[r2SCAN+D3(BJ)-ATM] MgCd₂Zn₃S₆ in P3m1, no. 156 (remark: doubtful: it includes the strain energy of another functional's geometry): E_f = -1.1 eV per atom
[PBEsol] CaCoMnGe₂ in I4̄m2, no. 119 (remark: without LO-TO splitting): maximum zone-center phonon frequency (no LO-TO splitting) = 302 cm^-1